Simulation summary

BEEF-vdW run on monoclinic ordered Cd0.5Hg0.375Zn0.125S (Pm), neutral S vacancy (site 7 of 8), 32-atom cell, from the pure elements (remark: doubtful: it includes the strain energy of another functional's geometry) finished: formation energy E_f = 2.06 eV
HSE run on cubic AlNiCoFe (F-43m), neutral Ni antisite on the Fe site, 32-atom cell, from the pure elements (remark: doubtful: it includes the strain energy of another functional's geometry) finished: formation energy E_f = 0.64 eV
PET-OMat-S (machine-learned potential) run on triclinic ordered CuIn0.5Al0.5S0.5Se1.5 (P1), neutral Cu antisite on the Al site, 40-atom cell, from the pure elements finished: formation energy E_f = 1.85 eV
MACE-MPA-0 (machine-learned potential) run on monoclinic Pb2SrO2Cl2 (C2/m), neutral O vacancy, 28-atom cell, from the pure elements (remark: doubtful: it includes the strain energy of another functional's geometry) finished: formation energy E_f = 4.13 eV
r²SCAN run on tetragonal Pd9ZrHf2 (P4/mmm), neutral H in an interstitial position, 24-atom cell, from the pure elements finished: formation energy E_f = 0.69 eV
r2SCAN+D3(BJ) run on Ga2PbBr6 (R3), neutral Cu interstitial, 36-atom cell, from the pure elements finished: formation energy E_f = 2.59 eV
PET-OMat-S (machine-learned potential) run on hexagonal GeSi2 (P6_3/mmc), neutral Si vacancy (next to 4 Si), 36-atom cell, Si-rich finished: formation energy E_f = 3.47 eV
r2SCAN+rVV10 run on trigonal In5AgNi2Pd2 (P3m1), neutral In vacancy (site 4 of 5), 30-atom cell, from the pure elements finished: formation energy E_f = 2.25 eV
PET-OMat-S (machine-learned potential) run on tetragonal Zn2CdSeTe2 (I-4m2), neutral Zn vacancy, 30-atom cell, from the pure elements finished: formation energy E_f = 2.24 eV
HSE run on orthorhombic Ni12Co5Fe (Cmmm), neutral Co vacancy (site 3 of 3), 36-atom cell, from the pure elements (remark: doubtful: it includes the strain energy of another functional's geometry) finished: formation energy E_f = 1.57 eV
HSE run on rhombohedral LuCa2SbO6 (R-3), neutral O vacancy, 40-atom cell, from the pure elements (remark: doubtful: it includes the strain energy of another functional's geometry) finished: formation energy E_f = 4.29 eV
GGA-PBEsol run on orthorhombic In3Sc4N7 (Immm), neutral Sc vacancy (site 2 of 2), 28-atom cell, from the pure elements (remark: doubtful) finished: formation energy E_f = 9.20 eV
MACE-MPA-0 (machine-learned potential) run on monoclinic manganese disulfide (Pm), neutral H in an interstitial position, 24-atom cell, Mn-rich (remark: doubtful: it includes the strain energy of another functional's geometry) finished: formation energy E_f = -0.23 eV
r²SCAN run on Sn3Si4Ge7 (Imm2), neutral Ge-on-Si antisite (site 1 of 4), 28-atom cell, from the pure elements finished: formation energy E_f = -0.07 eV
r²SCAN run on monoclinic GaCsSe2 (C2), neutral Ga vacancy (site 2 of 2), 32-atom cell, from the pure elements finished: formation energy E_f = 4.11 eV
LDA run on trigonal Al4CuNi (P-3m1), neutral Al vacancy (12-fold site), 24-atom cell, from the pure elements (remark: doubtful: it includes the strain energy of another functional's geometry) finished: formation energy E_f = 1.54 eV
HSE run on tetragonal PdY2Ge2 (P4/mbm), neutral Y vacancy, 30-atom cell, from the pure elements (remark: doubtful: it includes the strain energy of another functional's geometry) finished: formation energy E_f = 3.36 eV
HSE run on monoclinic ZnCdMg4Se6 (P2/m), neutral Se vacancy (site 2 of 4), 48-atom cell, from the pure elements (remark: doubtful: it includes the strain energy of another functional's geometry) finished: formation energy E_f = 2.61 eV
rVV10 run on trigonal ordered TaMoS1.5Se2.5 (P3m1), neutral Se vacancy (site 1 of 5), 48-atom cell, from the pure elements finished: formation energy E_f = 2.92 eV
LDA run on trigonal PtRbCsC2 (P3m1), neutral Cs antisite on the Rb site, 30-atom cell, from the pure elements (remark: doubtful: it includes the strain energy of another functional's geometry) finished: formation energy E_f = -0.20 eV
r2SCAN+SOC run on monoclinic Ga2NP (Cm), neutral N vacancy (site 2 of 3), 24-atom cell, from the pure elements (remark: doubtful: it includes the strain energy of another functional's geometry) finished: formation energy E_f = 2.52 eV
GGA-PBEsol run on hexagonal In2Pt3Mg3 (P6_3/mcm), neutral Ne in an interstitial position, 32-atom cell, from the pure elements finished: formation energy E_f = 1.53 eV
LDA run on Ge3Si (P21/m), neutral Ge vacancy (site 3 of 3), 32-atom cell, Ge-rich (remark: doubtful: it includes the strain energy of another functional's geometry) finished: formation energy E_f = 2.32 eV
r2SCAN+D3(BJ) run on monoclinic barium indate (C2/c), neutral In vacancy, 36-atom cell, from the pure elements finished: formation energy E_f = 7.31 eV